Computed values

formula  case  functional  remark  result
non-passivated silicon(111)-(2×2) bearing adatoms and rest atoms  etch step SOCl2(g) → Cl (on 1 Si) + SOCl (on 1 Si) (SOCl2 breaking its S-Cl bond), 1.54 nm² surface cell  r2SCAN+rVV10  not checked against measurements; no saddle was found; the barrier from the intact adsorbed state is unknown  activation barrier from the start of the path 0.00 eV
OH-terminated α-cristobalite SiO$_{2}$(101) with 4.9 OH nm⁻² as single silanols  reaction O-SiHCl2* + H2O → O-SiCl2(OH)* + H2 (co-reactant's ligand exchange; following O-H* + SiHCl3 → O-SiHCl2* + HCl; the grafted Si is bonded to one O of the surface), 1.63 nm² supercell  RPBE//r2SCAN+rVV10  r2SCAN+rVV10 missed its lab check on barriers  ΔE‡ relative to the adsorbed reactants 1.64 eV; TS energy relative to isolated reactants 1.27 eV; activation barrier for the reverse reaction, starting from the adsorbed products 2.15 eV
otherwise clean AlN(10$\bar{1}$0)  reaction SiH3* → SiH2* + H* (decomposition of an adsorbed fragment; the group's H moves to a surface Al atom that is three or more bonds from its site, and its Si atom bonds to a surface N atom that is two bonds from its site) at two bonded surface atoms (Al-H and N-SiH3), 1.23 nm² supercell  r2SCAN+rVV10  this method missed its lab check on barriers  activation energy 1.32 eV; E$_{a}$ (reverse) 0.32 eV
clean Si(001)-2×1, strained by −3.0% in its plane  reaction Bi (adatom) + Si (top layer) → Bi (top layer) + Si (adatom) (an adatom's exchange into the top layer), 2.22 nm² cell  RPBE//r2SCAN+rVV10  not checked against measurements  activation barrier 1.32 eV; energy barrier of the reverse step 1.15 eV
β-Si3N4(0001) with 6.0 NH2 and 6.0 NH per nm²  reaction N-Si(SiCl3)(NH2)2* + NH3 → N-Si(NH2)3* + SiHCl3 (co-reactant's ligand exchange; following N-H* + Si2Cl6 → N-Si(SiCl3)Cl2* + HCl and then N-Si(SiCl3)Cl2* + NH3 → N-Si(SiCl3)Cl(NH2)* + HCl and then N-Si(SiCl3)Cl(NH2)* + NH3 → N-Si(SiCl3)(NH2)2* + HCl; the grafted Si is bonded to one NH of the surface; SiCl3 = trichlorosilyl), 1.50 nm² cell  r2SCAN+rVV10  this method missed its lab check on barriers  ΔE‡ relative to the adsorbed reactants 0.66 eV; TS energy relative to isolated reactants 0.23 eV; activation barrier for the reverse reaction, starting from the adsorbed products 1.20 eV; overall activation energy (maximum energy increase from any state to any later state, including desorption) 0.66 eV
hydroxylated α-phase Al$_{2}$O$_{3}$(0001) at 5.1 terminal plus 5.1 bridging OH per nm²  reaction O-H* + InMe3 → O-InMe2* + CH4 (first ligand exchange), 1.37 nm² supercell  rev-vdW-DF2//r2SCAN+rVV10  r2SCAN+rVV10 missed its lab check on barriers  ΔE‡ relative to the adsorbed reactants 0.46 eV; TS energy relative to isolated reactants -0.24 eV; activation barrier for the reverse reaction, starting from the adsorbed products 1.65 eV
HfF4(100)  ligand transfer F* + BF2Cl → Cl* + BF3, which hands Cl to a top Hf atom (originally bonded to 6 F), 1.52 nm² cell  RPBE//r2SCAN+rVV10  r2SCAN+rVV10 missed its lab check on barriers  reaction barrier with respect to the adsorbed reactant -0.29 eV; transition state energy with respect to the separated reactants 0.38 eV; reverse activation barrier relative to the adsorbed products -0.06 eV
CoCl$_{2}$(10$\bar{1}$4) slab  ligand transfer Cl* + Al(CH3)3 → CH3* + AlCl(CH3)2, which hands CH3 to a top Co atom (originally bonded to 5 Cl), 1.49 nm² surface cell  RPBE//r2SCAN+rVV10  r2SCAN+rVV10 missed its lab check on barriers; a higher saddle may lie on the way; a lower path may exist  reaction barrier with respect to the adsorbed reactant 0.66 eV; transition state energy with respect to the separated reactants 0.85 eV; overall energy barrier, desorption included (largest energy rise from any state to any later state) 0.85 eV
clean Ni(100)  etch step CH3Cl(g) → CH3 (on 2 Ni) + Cl (on 4 Ni) (CH3Cl breaking its C-Cl bond), 0.96 nm² surface cell  rev-vdW-DF2//r2SCAN+rVV10  not checked against measurements  reaction barrier with respect to the adsorbed reactant 0.39 eV; transition state energy with respect to the separated reactants -0.16 eV; E$_{b}$,rev 2.01 eV; overall barrier (largest rise from any state to a later one) 0.39 eV
fluorinated In$_{2}$O$_{3}$(111) surface of the bixbyite phase at a F coverage of 3.4 nm⁻²  ligand transfer F* + Si(CH3)3(NMe2) → NMe2* + SiF(CH3)3, which hands NMe2 to a top In atom (originally bonded to 3 O and 3 F), 1.78 nm² surface cell  HSE06-D3(BJ)//r2SCAN+rVV10  r2SCAN+rVV10 missed its lab check on barriers; a higher saddle may lie on the way; the barrier may be largely the molecule's release from another site; the reagent may bind far more strongly at the surface's O  reaction barrier with respect to the adsorbed reactant 1.76 eV
Ge(111) surface with each topmost Ge atom bonded to one H atom  etch step (*Ge)SiF3 + HF(g) + H2O(g) → *GeH + H2O(g) + SiF4(g) (HF breaking the last Si-Ge back bond, with H2O as the proton's relay), 1.25 nm² surface cell  r2SCAN+rVV10  this method missed its lab check on barriers; other bonds change too  reaction barrier measured from the adsorbed initial state 1.00 eV; TS energy relative to isolated reactants 0.14 eV; E$_{a}$,rev (from adsorbed products) 1.71 eV
otherwise H-covered 3C-SiC(001)-2×1  reaction AlCl3(g) → AlCl2* + Cl* (dissociative adsorption) at the two atoms of one dimer (bare Si and bare Si), 1.52 nm² cell  r2SCAN+rVV10  this method missed its lab check on barriers; a higher saddle may lie on the way; the saddle covers only a later part of the step  E$_{a}$ (relative to the path's starting point) 0.04 eV; E$_{TS}$ relative to separated reactants -2.77 eV
ZnSnO$_{3}$ in the amorphous state  reaction Sn-O + HF → Sn-F + H-O of one molecule with one Sn-O bond, at the bond giving the lowest saddle point located  r2SCAN+rVV10  barely checked against measurements; a learned potential made the glass; probably about 0.2 eV too low, to judge by coupled cluster on molecules; the search is unsure in glasses with a metal; the molecule may have easier ways to react; the attacked bond doesn't fully break  reaction barrier measured from the molecule's most stable state beside the bond 0.25 eV
pristine rutile GeO$_{2}$(110)  etch step *Ge + *OH + HBr(g) → *Ge-Br + H2O(g) (HBr turning OH into H2O; once the site has reacted with 1 HBr), 1.07 nm² surface cell  rev-vdW-DF2//r2SCAN+rVV10  not checked against measurements; sensitive to the slab's thickness  reaction barrier measured from the adsorbed initial state 0.06 eV; TS energy relative to isolated reactants -0.48 eV; E$_{a}$,rev (from adsorbed products) 0.17 eV
fluorinated w-ZnO(10$\bar{1}$0) (11.9 F/nm²)  ligand transfer F* + SiFCl3 → Cl* + SiF2Cl2, which hands Cl to a top Zn atom (originally bonded to 4 F and 1 O), 1.34 nm² surface cell  ωB97M-V//r2SCAN+rVV10  r2SCAN+rVV10 missed its lab check on barriers; the surface is metastable, as it has a lower form  reaction barrier with respect to the adsorbed reactant 0.44 eV; transition state energy with respect to the separated reactants -0.08 eV; reverse activation barrier relative to the adsorbed products 1.49 eV; overall energy barrier, desorption included (largest energy rise from any state to any later state) 0.50 eV
H-terminated Ge(001)-(2×1) except at the reaction site  reaction F* + H* → HF(g) (recombinative desorption) at facing atoms of two dimer rows (Ge-F and Sn-H), 2.56 nm² surface cell  RPBE//r2SCAN+rVV10  r2SCAN+rVV10 missed its lab check on barriers; a state with two lone dangling bonds may have a lower, spin-polarized form  activation barrier 1.58 eV; E$_{a}$,rev (from adsorbed products) 0.54 eV; overall activation energy, largest rise from any state to a later one, with desorption included 1.58 eV
otherwise clean GaN(10$\bar{1}$0) with one Si atom in the nearest like top site that isn't bonded to the site  reaction NH3(g) + CH3* → NH2* + CH4(g) (exchange with a surface group; the molecule's H atom bonds to the surface group's C atom, and the rest of the molecule stays on the surface) at a surface Ga atom, adjacent N-H group, surface supercell of 1.32 nm²  HSE06-D3(BJ)//r2SCAN+rVV10  not checked against measurements; a barrierless path may exist; its electronic state is in doubt  activation energy with respect to the adsorbed reactant 1.13 eV; E$_{TS}$ relative to separated reactants -0.84 eV; E$_{a}$,rev (from adsorbed products) 0.47 eV
InN(000$\bar{1}$):H  reaction Ga(CH3)3(g) + H* → Ga(CH3)2* + CH4(g) (exchange with a surface group; the molecule's C atom bonds to the surface group's H atom, and the rest of the molecule stays on the surface) at a surface N atom, θ(H) = 3/4, in-plane cell area 1.30 nm²  RPBE//r2SCAN+rVV10  not checked against measurements  activation energy with respect to the adsorbed reactant 1.45 eV; E$_{TS}$ relative to separated reactants 0.95 eV; E$_{a}$,rev (from adsorbed products) 1.03 eV
hydroxylated monoclinic ZrO$_{2}$(001) surface bearing 7.5 bridging OH per nm²  reaction O-Ti(OiPr)3* + H2O → O-Ti(OH)(OiPr)2* + iPrOH (co-reactant's ligand exchange; following O-H* + Ti(OiPr)4 → O-Ti(OiPr)3* + iPrOH; the grafted Ti is bonded to two O and one OH of the surface), 1.07 nm² supercell  rev-vdW-DF2//r2SCAN+rVV10  r2SCAN+rVV10 missed its lab check on barriers; a lower path may exist; the barrier may be largely the molecule's release from another site  ΔE‡ relative to the adsorbed reactants 1.43 eV; TS energy relative to isolated reactants 0.58 eV; activation barrier for the reverse reaction, starting from the adsorbed products 1.18 eV
anatase TiO$_{2}$(001) without adsorbates  etch step (*Cl)2(*O)TiCl2 → the surface without it + TiCl4(g) (TiCl4 leaving; once the site has reacted with 4 HCl), 1.28 nm² surface cell  rev-vdW-DF2//r2SCAN+rVV10  not checked against measurements; it's only for a move to another site; the saddle may be that of another motion; the surface is metastable, as it has a lower form  activation barrier 1.06 eV; reverse activation barrier relative to the adsorbed products 0.13 eV
H-terminated Ge(001)-(2×1) except at the reaction site  reaction SiH2Cl2(g) → SiH2Cl* + Cl* (dissociative adsorption; SiH2Cl goes to the P atom and Cl to the Ge atom) at the two atoms of one dimer (bare Ge and bare P), 2.56 nm² surface cell  HSE06-D3(BJ)//r2SCAN+rVV10 with a ωB97M-V cluster correction  r2SCAN+rVV10 missed its lab check on barriers  activation energy with respect to the adsorbed reactant 0.53 eV; E$_{TS}$ relative to separated reactants 0.01 eV; energy barrier of the reverse step 0.33 eV; overall energy barrier (largest rise from any state to a later one) 0.53 eV
amorphous InGaZnO$_{4}$ with a surface OH density of 6.9 nm⁻²  reaction O-H* + GaCl3 → O-GaCl2* + HCl (first ligand exchange), 1.16 nm² supercell  r2SCAN+rVV10  this method missed its lab check on barriers; one patch of a glass that a learned potential made  ΔE‡ relative to the adsorbed reactants 1.25 eV; TS energy relative to isolated reactants -1.07 eV; reverse barrier, transition-state energy minus that of an intermediate 0.36 eV; overall activation energy (maximum energy increase from any state to any later state, including desorption) 1.44 eV
borophosphosilicate glass with three B and two P to 14 Si (modelled as Si28B6P4O75)  reaction B-O + CH3OH → B-OCH3 + H-O of one molecule with one B-O bond, at one 1.35 Å bond picked as typical, with the attacked B bonded to 3 O, and the leaving O to 1 B and 1 Si at an angle of 149° to the bond  r2SCAN on r2SCAN+rVV10 geometries  barely checked against measurements; the glass is a bond-switching model; probably about 0.2 eV too low, to judge by coupled cluster on molecules; the attacked bond doesn't fully break  reaction barrier measured from the molecule's most stable state beside the bond 1.25 eV
amorphous GeSe2  reaction Ge-Se + HF → Ge-F + H-Se of one molecule with one Ge-Se bond, at the bond with the lowest transition state found  PBE0-D3(BJ) on r2SCAN+rVV10 geometries  barely checked against measurements; a learned potential made the glass; probably about 0.2 eV too low, to judge by coupled cluster on molecules  reaction barrier measured from the molecule's most stable state beside the bond 0.50 eV
(100) surface of β-ZrF$_{4}$ with one ZrF$_{4}$ unit added  ligand transfer F* + Si(CH3)4 → CH3* + SiF(CH3)3, which hands CH3 to the added Zr atom (originally bonded to 6 F), 1.54 nm² surface cell  RPBE//r2SCAN+rVV10  r2SCAN+rVV10 missed its lab check on barriers; a lower path may exist  reaction barrier with respect to the adsorbed reactant 1.37 eV; transition state energy with respect to the separated reactants 2.10 eV; reverse activation barrier relative to the adsorbed products 1.28 eV; overall energy barrier, desorption included (largest energy rise from any state to any later state) 2.10 eV
Si$_{0.5}$Ge$_{0.5}$(100)-(2×1) with its dimer atoms each bearing one F  etch step (*Ge)2(*SiF)GeF + HF(g) → (*Ge)2GeF2 + *SiHF (HF breaking the Ge-Si dimer bond), 1.22 nm² surface cell  HSE06-D3(BJ)//r2SCAN+rVV10  r2SCAN+rVV10 missed its lab check on barriers; one random arrangement of the alloy  reaction barrier with respect to the adsorbed reactant 1.72 eV
LiF(100) slab  ligand transfer F* + SiCl2(CH3)2 → Cl* + SiFCl(CH3)2, which hands Cl to a top Li atom (originally bonded to 5 F), 1.18 nm² surface cell  RPBE//r2SCAN+rVV10  r2SCAN+rVV10 missed its lab check on barriers; a lower path may exist  reaction barrier with respect to the adsorbed reactant 1.14 eV; transition state energy with respect to the separated reactants 1.38 eV; reverse activation barrier relative to the adsorbed products 0.34 eV
bare GaP(110)  etch step *GaCl + Cl2(g) → *GaCl-Cl + Cl (on 1 P), where Cl is shared with Ga (Cl2 splitting its Cl-Cl bond; once the site has reacted with 1 Cl2), 1.25 nm² cell  HSE06-D3(BJ)//r2SCAN+rVV10  not checked against measurements; a barrierless path may exist; a higher saddle may lie on the way; a lower path may exist; the molecule first splits at other atoms; the saddle covers only a later part of the step  ΔE‡ relative to the initial state of the path 1.07 eV; TS energy relative to isolated reactants -1.95 eV
otherwise clean InP(110) surface  reaction AsH2C(CH3)3(g) + CH3* → AsHC(CH3)3* + CH4(g) (exchange with a surface group; the molecule's H atom bonds to the surface group's C atom, and the rest of the molecule stays on the surface) at a surface In atom, adjacent P-H group, surface supercell of 1.47 nm²  RPBE//r2SCAN+rVV10  not checked against measurements  activation energy with respect to the adsorbed reactant 1.07 eV; E$_{TS}$ relative to separated reactants 0.97 eV; E$_{a}$,rev (from adsorbed products) 1.52 eV
HfSiO$_{4}$ in the amorphous state  reaction Si-O + NH3 → Si-NH2 + H-O of one molecule with one Si-O bond, at one 1.59 Å bond of the attacked SiO4 unit, selected for low transition-state energy, the leaving O bridging 1 Si and 1 Hf at an angle of 117°  r2SCAN on r2SCAN+rVV10 geometries  barely checked against measurements; a learned potential made the glass; other bonds change too; probably about 0.2 eV too low, to judge by coupled cluster on molecules; the search is unsure in glasses with a metal; includes the molecule's move from another atom, where it may react more easily; the attacked bond doesn't fully break  reaction barrier measured from the molecule's most stable state beside the bond 1.68 eV
CuCl(110) slab  ligand transfer Cl* + HBr → Br* + HCl, which hands Br to a top Cu atom (originally bonded to 3 Cl), 1.60 nm² surface cell  rev-vdW-DF2//r2SCAN+rVV10  r2SCAN+rVV10 missed its lab check on barriers; a lower path may exist; the whole slab distorted, so it may not be the real surface  reaction barrier with respect to the adsorbed reactant 0.30 eV; transition state energy with respect to the separated reactants 0.02 eV; reverse activation barrier relative to the adsorbed products 0.53 eV; overall energy barrier, desorption included (largest energy rise from any state to any later state) 0.30 eV
amorphous Hf2Si2O5N2  reaction Hf-O + NH3 → Hf-NH2 + H-O of one molecule with one Hf-O bond, at one 2.02 Å bond picked for a low transition state, with the attacked Hf bonded to 6 O, and the leaving O to 2 Hf at an angle of 104° to the bond  r2SCAN+rVV10  barely checked against measurements; a learned potential made the glass; other bonds change too; probably about 0.2 eV too low, to judge by coupled cluster on molecules; the search is unsure in glasses with a metal; includes the molecule's move from another atom, where it may react more easily  reaction barrier measured from the molecule's most stable state beside the bond 0.34 eV